Simulation summary

Compound, Space group, Case, Functional, Remark, Defect formation energy [eV]
FrTl2In, P21/m, "neutral vacancy on the thallium sublattice (V(Tl)) (site 2 of 2), 32-atom supercell, elemental reference states", SG4, doubtful: it includes the strain energy of another functional's geometry, 0.39
ordered Ga0.75Al0.25P, P3m1, "neutral vacancy on the gallium sublattice (V(Ga)) (site 6 of 6), 48-atom supercell, elemental reference states", r²SCAN+D3(BJ), -, 4.96